Calculated properties

Crystal, Symmetry, Case, Theory, Remark, Result
stillwellite-type BaBPO₅, -, "(213̄0) surface, terminated by O over a half-occupied layer of O, BaP (out of Ba₂BP₂O₂), O (out of 3 O), O (out of BO₂), O, a half-occupied layer of O, BaBP (out of Ba₂BP₂O₂), BO₂, O, 3 O, O, BO (out of BO₂) and BaP and, on the other side, terminated by O (out of BO₂) over BaPO₂ (out of Ba₂BP₂O₂), O, a half-occupied layer of O, BaP, BO (out of BO₂), O, 2 O (out of 3 O), O, BO₂, BaBPO₂ (out of Ba₂BP₂O₂), O, a half-occupied layer of O and BaP", DFT (r2SCAN), -, avg. surface energy γs 0.63 J m⁻²; occupied surface-state energy relative to the VBM 0.55 eV; onset of empty surface states below the bulk CB edge 0.77 eV; tensile surface stress averaged over both faces and all in-plane directions 1.1 N/m
VTmO₄, I4₁/amd, "(110) surface, terminated by 2 O over TmV", DFT (r2SCAN), 4f levels left out, occupied surface-state energy relative to the VBM 0.35 eV; tensile surface stress τ averaged over in-plane directions 1.9 N/m
PtNi, R3̄m, "(011̄2) surface, terminated by PtNi over PtNi", DFT (r2SCAN), -, tensile surface stress τ averaged over in-plane directions 3.1 N/m
CdMg₄S₅, P3m1, "(101̄0) surface, terminated by Mg₅S₅ over Mg₃Cd₂S₅, from the bulk band edges", DFT (r2SCAN), -, conduction band minimum below the vacuum level 3.56 eV